{"compound": "interstitial C at the asymmetric 35.4° grain boundary (1 -4 1)/(-11 -4 5) (Σ27) in fcc Ir", "system": "site ranked 47 of 148 from the most stable by a learned potential, 1.06 solute atoms per nm²", "method": "r2SCAN + Landauer transport", "remark": "this method missed its lab check on pure metals' clean boundaries", "solute contribution to the specific grain boundary resistance [fΩ m²]": 0.059, "specific resistance [fΩ m²]": 0.681, "mean reflection coefficient for electrons arriving from the (1 -4 1) grain [%]": 58.5, "mean reflection coefficient for electrons arriving from the (-11 -4 5) grain [%]": 57.7, "areal Landauer conductance [×10¹⁵ S/m²]": 0.8531}